compound, system, theory, remark, result
transition state of the gas-phase reaction Ti(N(CH3)2)4 + cyclo[CH2SiH2CH2SiH2] → Ti(CH2SiH2CH2SiH2N(CH3)2)(N(CH3)2)3, singlet path; second reactant: a molecular model of a carbosilane ring of two Si; surface modeled: a low-k organosilicate, ωB97X-D3(BJ), "another of the model's groups binds in the highest saddle, which may lie too low", Ti-N distance (breaking bond) 2.18 Å; Ti-N Mayer bond order (breaking bond) 0.40; Si-C distance (breaking bond) 2.13 Å; Si-C Mayer bond order (breaking bond) 0.62; Ti-C distance (forming bond) 2.49 Å; Ti-C Mayer bond order (forming bond) 0.39
the second intermediate in the aqueous cleavage of the Ti-N bond of Ti(OH)3-NHTi(OH)3 (a cluster model of the oxidised surface of a nitride of Ti) by H2O2 (keeping its O-O bond), "3 further explicit waters, etchant at 1 mol/L, a path on which the metal first binds the new group; at this point: with the bond whole and a new group other than water on the metal", B3LYP-D4/C-PCM, -, Ti-N distance (bond to the leaving group) 2.096 Å
gaseous Ti(NMe2)(OH), name: (dimethylamido)(hydroxo)titanium, ωB97X-D3(BJ), -, Ti-N distance 1.909 Å; Ti-O distance 1.830 Å; N-Ti-O angle 141 degrees
gaseous Ti(hmds)(OMe)3, hmds: bis(trimethylsilyl)amido, PBE0-D3(BJ), -, Ti-N distance (centre to ligand) 1.912 Å; shortest Ti-O distance (centre to ligand) 1.780 Å; longest Ti-O distance (centre to ligand) 1.804 Å; intrinsic atomic orbital charge on the central Ti 1.47 e; Bader charge on the central Ti 2.28 e